DFT results

compound  space group  system  method  remark  result
TiN  Fm-3m  dissolved Co, rich limits set by the pure elements or spontaneous vacancies, ignoring other compounds  optB86b-vdW on r2SCAN geometries  not checked against measurements  equilibrium interstitial diffusion activation energy Q in the Ti-rich limit, measured from its lowest-energy site 4.17 eV; equilibrium interstitial diffusion activation energy Q in the N-rich limit, measured from its lowest-energy site 6.12 eV
W (110), bare  -  reaction [C4H11O3P]* + Ru(tmm)(CO)3 → [C4H11O3P]Ru(tmm)(CO)2* + CO (Ru(tmm)(CO)3 = tricarbonyl(trimethylenemethane)ruthenium) at a full inhibitor layer of butylphosphonic acid (bound by BuPO3H2 → PC4H10O3* + ½ H2; 5.4 per nm²), less one molecule per cell,, lateral cell area: 1.48 nm²  r2SCAN+rVV10  not checked against measurements; a structure isn't fully relaxed; from a constrained structure, not a true saddle; the reference layer relaxed to a lower form  ETS − E(separated reactants) 3.82 eV; energy barrier with respect to the adsorbed state 4.29 eV
reaction of adsorbed MoO₂Br₂ with adsorbed H to form adsorbed MoO₂Br and adsorbed HBr on the Si-terminated (112) surface of MoSi₂ in the tetragonal structure  -  -  RPBE//rev-vdW-DF2  this method puts whole depositions too far uphill; the surface itself rearranges  ΔEr (each adsorbed species calculated separately) 0.43 eV
α-quartz silica  P3₂21  Cuᵢ-B_Si associate, charge -1, spin 1/2, about C2 symmetry, nucleus: B with 4 O at 1.43 to 1.51 Å, part of the defect, 2.65 Å from the atom with the most spin  HSE  this charge is never the stable one  ¹¹B quadrupolar coupling constant CQ -0.89 MHz; ηQ 0.60; Voronoi atomic spin population ρ 0.000 electrons
Si₄O₅N₂ (amorphous)  -  one NH3 molecule, most favorable site in one cell, center to nearest glass atom 2.17 Å before insertion, shortest contact after insertion 1.98 Å for N–Si, no thermal motion  r2SCAN+rVV10  a learned potential made the glass  guest harm. vib. freq. (7th highest, glass fixed) 890 cm⁻¹; guest harm. vib. freq. (8th highest, glass fixed) 840 cm⁻¹; guest harm. vib. freq. (9th highest, glass fixed) 430 cm⁻¹; guest harm. vib. freq. (10th highest, glass fixed) 330 cm⁻¹; guest harm. vib. freq. (11th highest, glass fixed) 270 cm⁻¹; guest harm. vib. freq. (12th highest, glass fixed) 190 cm⁻¹
gas-phase fragmentation [Si(NH₂)]⁺ → Si⁺ + NH₂  -  -  ωB97M-V//ωB97X-D3(BJ)  not checked against measurements  D(0 K) 5.70 eV
amorphous In-Ga-Zn oxide (In:Ga:Zn = 1:2:1)  -  O atom (of a hydroxyl; neighbours Ga at 1.87 Å (which has 4 O), In at 2.21 Å (6 O), Zn at 2.30 Å (5 O); H at 0.977 Å; 0.98 Å from the defect) at interstitial H (charge +1; as a hydroxyl; nearest metals Ga at 2.4 Å, Zn at 2.7 Å, In at 2.7 Å, Ga at 2.8 Å and In at 3.0 Å)  r2SCAN with half a core hole  such values missed their lab check; a learned potential made the glass  O K-edge absorption onset shift relative to the same atom without the defect 2.52 eV; centre-of-gravity shift of the O K-edge absorption spectrum with respect to the same atom in the defect-free cell 1.31 eV
Ga-doped wurtzite AlN with Ga on 66.7% of cation sites  -  σ = 0, monodomain, single SQS configuration, Ga₃₂Al₁₆N₄₈  GGA-PBEsol  not checked against measurements  elastic stiffness constant C11 354 GPa; elastic stiffness constant C12 131 GPa; elastic stiffness constant C13 96 GPa; elastic stiffness constant C33 381 GPa; elastic stiffness constant C44 96 GPa